Simulation summary

## rhombohedral AgMg2Zn16 (space group #160)
DFT (r2SCAN) results
reflectance (450 nm): 79 %
reflectance (550 nm): 78 %
reflectance (633 nm): 76 %
reflectance (650 nm): 76 %

## monoclinic IrSi2Sr2 (space group #12)
DFT (r2SCAN) results
reflectance (450 nm): 41 %
reflectance (550 nm): 41 %
reflectance (633 nm): 42 %
reflectance (650 nm): 43 %

## tetragonal Hf2MgNSc (space group #123)
DFT (r2SCAN) results
reflectance (450 nm): 52 %
reflectance (550 nm): 48 %
reflectance (633 nm): 46 %
reflectance (650 nm): 47 %

## La4CoBi (space group C2/c)
DFT (r2SCAN) results
reflectance (450 nm): 49 %
reflectance (550 nm): 49 %
reflectance (633 nm): 52 %
reflectance (650 nm): 52 %

## hexagonal Mg15Zr (space group #187)
DFT (r2SCAN) results
reflectance (450 nm): 80 %
reflectance (550 nm): 77 %
reflectance (633 nm): 80 %
reflectance (650 nm): 80 %

## orthorhombic HgNaPd (space group #74)
DFT (r2SCAN) results
reflectance (450 nm): 56 %
reflectance (550 nm): 61 %
reflectance (633 nm): 62 %
reflectance (650 nm): 63 %

## monoclinic Ag3Al2Au4 (space group #12)
DFT (r2SCAN) results
reflectance (450 nm): 61 %
reflectance (550 nm): 72 %
reflectance (633 nm): 77 %
reflectance (650 nm): 78 %

## trigonal Al12Au7La2 (space group #147)
DFT (r2SCAN) results
reflectance (450 nm): 57 %
reflectance (550 nm): 60 %
reflectance (633 nm): 59 %
reflectance (650 nm): 59 %

## tetragonal InIrNbRh (space group #119)
DFT (r2SCAN) results
reflectance (450 nm): 57 %
reflectance (550 nm): 54 %
reflectance (633 nm): 52 %
reflectance (650 nm): 51 %

## tetragonal Ga4Ru5Sc (space group #123)
DFT (r2SCAN) results
reflectance (450 nm): 42 %
reflectance (550 nm): 38 %
reflectance (633 nm): 33 %
reflectance (650 nm): 36 %

## hexagonal Mo3Te3Tl (space group #176)
r2SCAN+rVV10 results
reflectance (450 nm): 48 %
reflectance (550 nm): 47 %
reflectance (633 nm): 45 %
reflectance (650 nm): 45 %

## NdNiO2 (space group P4/mmm)
r2SCAN+U results
reflectance (450 nm): 22 %
reflectance (550 nm): 19 %
reflectance (633 nm): 16 %
reflectance (650 nm): 16 %